ordered HfI<sub>0.5</sub>Cl<sub>0.5</sub>Br<sub>2</sub> [No. 6] / r2SCAN+D3(BJ) / ΔH<sub>f</sub>: -1.68 eV per atom
ordered Mg<sub>0.25</sub>Cd<sub>0.25</sub>Zn<sub>0.5</sub>S [No. 111] / HISS / calculated direct band gap: 3.695 eV
HfTi3S3Se5 [P3m1] / rVV10 / density ρ: 5.051 g/cm3 / mean nearest-neighbour distance: 2.545 Å / unit-cell parameter a: 3.586 Å / c-axis lattice parameter: 24.00 Å / average Ti-site bond length (6 nearest neighbors): 2.551 Å
CdHg3Te4 [I-42m] / PET-OMAD-S (machine-learned potential) / average volume per atom: 34.5 Å³ per atom
Pd<sub>3</sub>Al [No. 127] / PBEsol / elastic stiffness constant C<sub>33</sub>: 249.4 GPa / elastic stiffness constant C<sub>44</sub>: 83.28 GPa / Hill-averaged Poisson ratio: 0.343 / polycrystalline longitudinal sound velocity: 5.202 km/s / v<sub>t</sub> (polycrystal): 2.541 km/s / Debye temperature derived from elastic moduli: 350.0 K
GaB<sub>3</sub>N<sub>3</sub>As [No. 160], on the lattice of AlB3N3As / PBEsol / lowest zone-center optical phonon frequency (negative if imaginary): 89.58 cm⁻¹
Hf<sub>2</sub>PtPd [No. 65], on the lattice of Ti2PtPd / r2SCAN / near-Fermi-level density of states (DOS, window half-width ≈ 0.2 eV): 0.668 states/eV per atom / average electron speed at the Fermi level: 6.138 10⁵ m/s
BaMg4Ga2Si [P4/mmm] / HSE06 (remark: without LO-TO splitting) / highest phonon wavenumber at q = 0 (without LO–TO splitting): 284 cm⁻¹
IrRh<sub>2</sub>Pt [No. 119] / PBEsol / ⟨ρλ⟩ (orientational average): 4.333 10⁻¹⁶ Ω m² / basal-plane resistivity scaling figure of merit (ρ<sub>0λ</sub>): 4.104 10⁻¹⁶ Ω m² / Hill-averaged Poisson ratio: 0.272 / polycrystalline longitudinal sound velocity: 5.569 km/s / v<sub>t</sub> (polycrystal): 3.115 km/s / Debye temperature derived from elastic moduli: 428.4 K
LaAu<sub>2</sub>Sn<sub>2</sub> [No. 11] / LDA (remark: doubtful) / near-Fermi-level density of states (DOS, window half-width ≈ 0.2 eV): 0.379 states/eV per atom
LaPdSi [No. 109] / WC / average volume per atom: 22.0 Å³ per atom
AgNi<sub>2</sub>AlO<sub>4</sub> [No. 121], +2.4% biaxial strain in the (110) plane / r2SCAN / unit-cell parameter a: 4.860 Å / c-axis lattice parameter: 7.985 Å / density ρ: 5.578 g/cm3 / mean nearest-neighbour distance: 1.878 Å / minimum distance from Ag to its nearest neighbors: 2.300 Å / maximum distance from Ag to its first-shell neighbors: 2.345 Å
ordered Mg<sub>0.25</sub>Hg<sub>0.25</sub>Zn<sub>0.5</sub>S [No. 115] / HISS / average electron effective mass: 0.22 m_e
TaRuRhAl [No. 119] / PBEsol / average volume per atom: 14.5 Å³ per atom
SrPbCdO<sub>2</sub>Cl<sub>2</sub> [No. 8] / r2SCAN / unit-cell parameter a: 12.24 Å / b-axis length: 3.887 Å / c-axis lattice parameter: 7.506 Å / density ρ: 5.592 g/cm3 / mean nearest-neighbour distance: 2.388 Å / conventional unit-cell parameter β: 122.0 deg
Ca3SiO [Imma] / LDA / ΔH<sub>f</sub>: -1.83 eV per atom
Co3Si2 [R-3m] / r2SCAN / net spin moment: 0.33 Bohr magnetons per atom
AsS<sub>5</sub>F [No. 1] / rVV10 / unit-cell parameter a: 4.489 Å / b-axis length: 4.538 Å / c-axis lattice parameter: 8.369 Å / density ρ: 2.598 g/cm3 / mean nearest-neighbour distance: 2.017 Å / avg. NN distance (S): 2.090 Å
Be<sub>2</sub>PdO<sub>4</sub> [No. 65] / SCAN+rVV10 / average electron effective mass: 0.64 m_e
WVS3Se [P3m1, no. 156] / r2SCAN-L / near-Fermi-level density of states (DOS, window half-width ≈ 0.2 eV): 0.253 states/eV per atom / spin polarisation in the vicinity of the Fermi level: -70.46 % / maximum local spin moment: 0.907 Bohr magnetons
TiIrP [No. 216], at 2 GPa / PBEsol / lowest zone-center optical phonon frequency (negative if imaginary): 264.5 cm⁻¹
NbGe [No. 194], on the lattice of HfGe / PBEsol / basal-plane resistivity scaling figure of merit (ρ<sub>0λ</sub>): 9.385 10⁻¹⁶ Ω m² / ρλ along the c-axis: 6.303 10⁻¹⁶ Ω m²
TlCdFBr<sub>2</sub> [No. 11] / rVV10 / ΔH<sub>f</sub>: -1.44 eV per atom
Zr<sub>2</sub>Ti<sub>3</sub>WC<sub>6</sub> [No. 123] / HSE06 / near-Fermi-level density of states (DOS, window half-width ≈ 0.4 eV): 0.230 states/eV per atom